DFT results

According to TASK, a polar-face SiO<sub>2</sub>/4H-SiC structure with one Si atom near the interface replaced by Ti (site bound to 4 C in 4H-SiC, 1.3 Å from interface 2, where its (000-1) carbon face meets SiO<sub>2</sub>) (remark: one site in one model; includes a wider rearrangement of the stack; its depth differs with its charge) has an effective correlation energy U (charge -1) of -1.28 eV.
According to HISS, interstitial H in the GeO<sub>2</sub>/Ge(110) interface region (1.8 Å inside a-GeO<sub>2</sub> from interface 2, O coordination number 1 (q = +1) and 1 (q = -1)) (remark: one site in one model; the H stays a proton, with its electrons on the stack's own atoms; its depth differs with its charge; the same calculation in HSE06 missed its lab check) has an effective correlation energy U (charge 0) of -0.42 eV.
At the r²SCAN level, an O vacancy near the interface of monoclinic ZrO2(001) on amorphous SiO2 (4.6 Å into the amorphous SiO2 from interface 2, at a site bonded to 2 Si) (remark: one site in one model; not converged with the cell's size; the same calculation in HSE06 missed its lab check) shows an effective correlation energy U (charge +1) of -1.71 eV.
According to HSE, Ga on Si's site near the interface of SiO2 on the polar faces of GaN (1.3 Å into the amorphous SiO2 from interface 2, the N face, (000-1), of GaN against SiO2, at a site bonded to 1 N + 3 O) (remark: one site in one model; involves a charge at which the stack's own anions bond to each other; this method missed its lab check) has an effective correlation energy U (charge 0) of -0.85 eV.
According to HISS, N on O's site near the interface of amorphous SiO2 on amorphous InGaZnO4 (6.5 Å into the amorphous InGaZnO4 from interface 1, at a site bonded to 1 Ga + 1 In + 1 Zn) (remark: one site in one model; includes a wider rearrangement of the stack; not converged with the cell's size; an unsure charge correction; its depth differs with its charge; the same calculation in HSE06 missed its lab check) has an effective correlation energy U (charge +2) of 0.22 eV.
According to HSE, N_O in amorphous Ga-Zn oxide (Ga:Zn = 1:2) (in place of an O atom that was bonded to two Ga (1.89, 1.95 Å) and two Zn (2.09, 2.15 Å)) (remark: a learned potential made the glass; not checked against measurements, and a related check on crystals missed; a single hole may be bound too weakly; one site in one model; may include the glass's own relaxation) has an effective correlation energy U of -0.59 eV.
At the TASK level, a Ga vacancy near the interface of Al2O3 on As-terminated In0.5Ga0.5As(001) (8.3 Å into the In0.5Ga0.5As from interface 1, the upper As-terminated (001) face of In0.5Ga0.5As against Al2O3, at a site bonded to 4 As) (remark: one site in one model; the defect moves or rebonds away from this site; not converged with the cell's size; a broken-symmetry spin state; the same calculation in HSE06 missed its lab check) shows an effective correlation energy U (charge 0) of -0.32 eV and an effective correlation energy U (charge -1) of -0.36 eV.
At the HSE level, interstitial H near the interface of amorphous Al2O3 on bixbyite In2O3(001) (0.6 Å into the amorphous Al2O3 from interface 2, bonded to 1 O at charge +1, bonded to 2 Al at charge -1) (remark: one site in one model; its depth differs with its charge; this method missed its lab check) shows an effective correlation energy U (charge 0) of -3.65 eV.
At the r²SCAN level, V_N near the SiO<sub>2</sub>/Si<sub>3</sub>N<sub>4</sub> interface (d = 1.1 Å from interface 1 into a-SiO<sub>2</sub>, local coordination 3 × Si) (remark: one site in one model; the defect moves or rebonds away from this site; its rebonding leaves an atom further out short of a bond; not converged with the cell's size; the same calculation in HSE06 missed its lab check) shows an effective correlation energy U (charge 0) of 1.11 eV.
At the TASK level, O_i near the o-Hf<sub>0.5</sub>Zr<sub>0.5</sub>O<sub>2</sub>(100)/a-Al<sub>2</sub>O<sub>3</sub> interface (0.6 Å into the orthorhombic Hf0.5Zr0.5O2 from interface 1, bonded to 1 Al + 1 Hf + 1 O + 1 Zr at charge +2, bonded to 1 Al + 1 Hf + 1 Zr at charge -2) (remark: one site in one model; the defect moves or rebonds away from this site; the same calculation in HSE06 missed its lab check) shows an effective correlation energy U (charge +1) of 0.03 eV, an effective correlation energy U (charge 0) of 0.83 eV and an effective correlation energy U (charge -1) of -0.06 eV.
According to HSE, V_N near the Al<sub>2</sub>SiO<sub>5</sub>/GaN(0001) interface (interface 1: Ga-polar GaN(0001) against Al<sub>2</sub>SiO<sub>5</sub>, site 4.1 Å into GaN with 4 Ga neighbours) (remark: one site in one model; this method missed its lab check) has an effective correlation energy U (charge +2) of -0.07 eV, an effective correlation energy U (charge +1) of 2.57 eV and an effective correlation energy U (charge 0) of 0.10 eV.
At the r²SCAN level, near-interface V_N, SiO<sub>2</sub> on the polar faces of Al<sub>0.25</sub>Ga<sub>0.75</sub>N (3.2 Å deep in Al<sub>0.25</sub>Ga<sub>0.75</sub>N from interface 2, the N-polar (000-1) face of Al<sub>0.25</sub>Ga<sub>0.75</sub>N in contact with SiO<sub>2</sub>, coordinated by 2 Al and 2 Ga) (remark: one site in one model; includes a wider rearrangement of the stack; not converged with the cell's size; the same calculation in HSE06 missed its lab check) shows an effective correlation energy U (charge +2) of 0.17 eV, an effective correlation energy U (charge +1) of 2.14 eV, an effective correlation energy U (charge 0) of -0.03 eV and an effective correlation energy U (charge -1) of 0.72 eV.
At the HISS level, V_O near the a-Al<sub>2</sub>O<sub>3</sub>/β-Ga<sub>2</sub>O<sub>3</sub>(-201) interface (d = 3.1 Å from interface 1 into a-Al<sub>2</sub>O<sub>3</sub>, local coordination 3 × Al) (remark: one site in one model; a lower structure may be missing; the same calculation in HSE06 missed its lab check) shows an effective correlation energy U (charge +1) of -0.86 eV.
At the HISS level, a vacant As site close to the coherent, pseudomorphic In<sub>0.5</sub>Al<sub>0.5</sub>As/In<sub>0.5</sub>Ga<sub>0.5</sub>As(001) interface (3.7 angstroms inside the In<sub>0.5</sub>Ga<sub>0.5</sub>As from interface 1, at a site with 2 Ga and 2 In bonds) (remark: one site in one model; the same calculation in HSE06 missed its lab check) shows an effective correlation energy U (charge +2) of -0.57 eV and an effective correlation energy U (charge +1) of 1.40 eV.
According to r²SCAN, H_i near the HfO<sub>2</sub>/InAs(001) interface with In termination (4.7 Å into the amorphous HfO2 from interface 2, the lower cation-terminated (001) face of InAs against HfO2, bonded to 1 O at charge +1, bonded to 2 Hf at charge -1) (remark: one site in one model; the same calculation in HSE06 missed its lab check) has an effective correlation energy U (charge 0) of -3.10 eV.
According to HISS, interstitial H near the interface of SiO2 on relaxed Si0.75Ge0.25(001) (8.6 Å into the Si<sub>0.75</sub>Ge<sub>0.25</sub> from interface 1, 2 Si neighbours at charge +1, 1 Si at charge -1) (remark: one site in one model; its depth differs with its charge; the same calculation in HSE06 missed its lab check) has an effective correlation energy U (charge 0) of -0.44 eV.
At the HISS level, near-interfacial N_i defect in an a-Al<sub>2</sub>O<sub>3</sub>/a-InGa<sub>3</sub>Zn<sub>2</sub>O<sub>8</sub> stack (0.7 Å into the amorphous InGa3Zn2O8 from interface 2, bonded to 1 In + 2 O at charge +3, bonded to 1 Ga + 1 O + 2 Zn at charge -1) (remark: one site in one model; includes a wider rearrangement of the stack; the same calculation in HSE06 missed its lab check) shows an effective correlation energy U (charge +1) of 0.27 eV and an effective correlation energy U (charge 0) of 0.91 eV.
According to TASK, a Ge vacancy near the SiO<sub>2</sub>/Ge(001) interface (0.8 Å into the Ge from interface 1, at a site bonded to 2 Ge + 2 O) (remark: one site in one model; includes a wider rearrangement of the stack; the carrier is trapped on other atoms nearby; not converged with the cell's size; the same calculation in HSE06 missed its lab check) has an effective correlation energy U (charge 0) of 0.46 eV.
According to r2SCAN+rVV10, V_O near the a-HfO<sub>2</sub>/1L-MoS<sub>2</sub> interface (d = 3.0 Å from interface 2 into a-HfO<sub>2</sub>, local coordination 4 × Hf) (remark: one site in one model; a lower electronic state wasn't relaxed; a nearby site is lower; a lower state of another sort isn't counted; a lower structure may be missing; the same calculation in HSE06 missed its lab check) has an effective correlation energy U (charge +1) of 0.08 eV.
At the HSE level, a Ga vacancy near the interface of a HfO<sub>2</sub> layer on a GaAs(110) substrate (3.3 Å toward the GaAs interior from interface 2, at the lower (110) face of GaAs against HfO<sub>2</sub>, 4 As neighbour shell) (remark: one site in one model; the defect moves or rebonds away from this site; a broken-symmetry spin state; this method missed its lab check) shows an effective correlation energy U (charge 0) of -0.70 eV.
According to TASK, an interstitial C atom close to the interface between Al<sub>2</sub>O<sub>3</sub> and 4H-SiC(0001) (d = 5.4 Å into 4H-SiC, interface 2, 4H-SiC (000-1) (C face)/Al<sub>2</sub>O<sub>3</sub>, q = +2: bonded to 1 C + 2 Si, q = -2: bonded to 4 Si) (remark: one site in one model; the defect moves or rebonds away from this site; its depth differs with its charge; the same calculation in HSE06 missed its lab check) has an effective correlation energy U (charge -1) of -0.08 eV.
At the HISS level, near-interfacial O_i defect in an a-HfO<sub>2</sub>/a-InGa<sub>3</sub>Zn<sub>2</sub>O<sub>8</sub> stack (distance to interface 1 = 0.7 Å, in a-HfO<sub>2</sub>, CN(O) = 1 at q = +2, CN(Hf) = 2 and CN(Zn) = 2 at q = -2) (remark: one site in one model; includes a wider rearrangement of the stack; not converged with the cell's size; its depth differs with its charge; the same calculation in HSE06 missed its lab check) shows an effective correlation energy U (charge +1) of -0.09 eV and an effective correlation energy U (charge 0) of 1.14 eV.
According to TASK, Si on Hf's site near the interface of monoclinic HfO2(001) on amorphous SiO2 (site 5.8 Å inside monoclinic HfO<sub>2</sub>, counted from interface 1, coordinated to 7 O) (remark: one site in one model; its depth differs with its charge; the same calculation in HSE06 missed its lab check) has an effective correlation energy U (charge 0) of 4.55 eV.
According to HSE, a Si vacancy near the HfO<sub>2</sub>/Si(001) interface (4.6 Å into the Si from interface 2, the lower (001) face of Si against HfO2, at a site bonded to 4 Si) (remark: one site in one model; a nearby site is lower; a lower state of another sort isn't counted; the defect moves or rebonds away from this site; not converged with the cell's size; this method missed its lab check) has an effective correlation energy U (charge 0) of 1.05 eV and an effective correlation energy U (charge -1) of 0.06 eV.
At the HISS level, near-interfacial O_i defect in an a-Al<sub>2</sub>O<sub>3</sub>/a-In<sub>3</sub>GaZn<sub>2</sub>O<sub>8</sub> stack (in a-In<sub>3</sub>GaZn<sub>2</sub>O<sub>8</sub> 6.2 Å from interface 2, nearest neighbours 1 In + 2 O when q = +2, 2 In + 1 Zn when q = -2) (remark: one site in one model; not converged with the cell's size; the same calculation in HSE06 missed its lab check) shows an effective correlation energy U (charge +1) of 0.04 eV.
At the TASK level, interstitial H near the interface of pseudomorphic Al0.5Ga0.5N on GaN(0001) (2.7 Å into the GaN from interface 1, the Ga face, (0001), of GaN against Al0.5Ga0.5N, bonded to 1 N at charge +1, bonded to 3 Ga at charge -1) (remark: one site in one model; its depth differs with its charge; the same calculation in HSE06 missed its lab check) shows an effective correlation energy U (charge 0) of -1.97 eV.
At the HSE level, Si_Hf point defect close to the interface of amorphous HfO<sub>2</sub> on amorphous InGaZn<sub>4</sub>O<sub>7</sub> (d = 2.5 Å from interface 1 into a-HfO<sub>2</sub>, local coordination 7 × O) (remark: one site in one model; includes a wider rearrangement of the stack; involves a charge at which the stack's own anions bond to each other; not converged with the cell's size; this method missed its lab check) shows an effective correlation energy U (charge +1) of -0.53 eV.
At the HISS level, interstitial Si near the interface of SiO2 on Si(001) (model 3) (5.4 Å on the Si side of interface 1, coordinated by 4 Si at charge +2 and by 4 Si at charge -1) (remark: one site in one model; the defect moves or rebonds away from this site; its depth differs with its charge; the same calculation in HSE06 missed its lab check) shows an effective correlation energy U (charge +1) of -0.08 eV and an effective correlation energy U (charge 0) of 0.83 eV.
At the HSE level, near-interface oxygen vacancy in a-HfO<sub>2</sub>/a-Al<sub>2</sub>O<sub>3</sub> (site in the amorphous Al<sub>2</sub>O<sub>3</sub> film, 0.9 Å off interface 1, bonds to 2 aluminum and 1 hafnium) (remark: one site in one model; a lower structure may be missing; this method missed its lab check) shows an effective correlation energy U (charge +1) of -0.60 eV.
At the DD-PBE0 level, the molecular O<sub>2</sub> interstitial defect in amorphous InGaO (In/Ga = 3/1) (average over sites adjacent to voids) (remark: a learned potential made the glass; not checked against measurements, and a related check on crystals missed) shows an effective correlation energy U of 0.33 eV.
At the HSE level, interstitial H near the interface of Al2O3 on Ge(001) (3.9 Å into the Ge from interface 1, the upper (001) face of Ge against Al2O3, bonded to 2 Ge at charge +1, bonded to 1 Ge at charge -1) (remark: one site in one model; this method missed its lab check) shows an effective correlation energy U (charge 0) of -0.12 eV.
According to HISS, interstitial H near the interfaces of the HfO<sub>2</sub>/SiO<sub>2</sub> stack on Si(001) (SiO<sub>2</sub> on the top face of Si(001), in the amorphous SiO<sub>2</sub> 1.3 Å from interface 1, 1-fold Si-coordinated at charge +1, 1-fold at charge -1) (remark: one site in one model; its rebonding leaves an atom further out short of a bond; not converged with the cell's size; the same calculation in HSE06 missed its lab check) has an effective correlation energy U (charge 0) of -0.09 eV.